ScTaS4 in P2/m, isolated sheet, 1-layer
functional: r2SCAN+D3(BJ)
calculated bandgap energy: 0.42 eV

Pt6Pd5Ga in Immm, (001) surface, t_film = 11.7 Å
functional: r²SCAN
surface energy γ: 1.86 J m⁻²

Mg3Gd in Fm-3m
functional: LDA (VWN)
remark: not the ground state
magnetization M: 1.78 Bohr magnetons per atom

Ir2CoAl in P3m1
functional: r²SCAN
remark: doubtful
bulk modulus K: 246 GPa

Cr23C6 in Fm-3m, substitutional aluminum impurity at the chromium site (4-fold site), on 1 of 23 sublattice sites
functional: SCAN
N(E) within ~0.4 eV of EF: 0.838 states/eV per atom

Sn6Si3Ge in Cm
functional: AM05
remark: doubtful: it includes the strain energy of another functional's geometry
enthalpy of formation: 0.11 eV per atom

Ni3Ge4 in C2/m, (001) surface, 4.7 Å film
functional: HISS
work function Φ: 4.64 eV

MoCoSi in F-43m, (110) surface, t_film = 3.9 Å
functional: GGA-PBEsol
magnetization M: 0.03 Bohr magnetons per atom

MnFePtNi3 in P4mm, (110) surface, t_film = 5.6 Å
functional: HSE
N(E) within ~0.2 eV of EF: 0.273 states/eV per atom
spin polarisation near the Fermi level: -28.74 %
largest single-site spin moment (m_max): 4.237 μ_B

Cs2SnBr2Cl4 in I4/mmm, substitutional selenium impurity at the bromine site, on 1 of 8 sublattice sites
functional: WC
substitution energy E_sub: 2.47 eV

MgLa2Co2 in Immm, (010) surface, t_film = 5.7 Å
functional: r2SCAN+rVV10
work function Φ: 3.54 eV

CsBrClF in P63mc
functional: SevenNet-l3i5+D3(BJ) (machine-learned potential)
cell volume per atom: 37.4 Å3/atom